First-principles data

r2SCAN+rVV10 predicts that a surface Si atom (bonded to 4 N, and to O of the adsorbate; 1.6 Å below the adsorbate-free surface's top heavy atom) beside intact adsorbed EtOH on a-Si3N4 terminated by F (4.3 nm⁻²) and NH (4.3 nm⁻²) (coverage 0.86 per nm²) (remark: one small patch, and a learned potential made the glass; the surface is metastable, as it has a lower form) has a shortest Si-N bond distance of 1.73 Å, a longest Si–N bond length of 1.85 Å and a substrate–adsorbate bond distance d(Si–O) of 1.99 Å.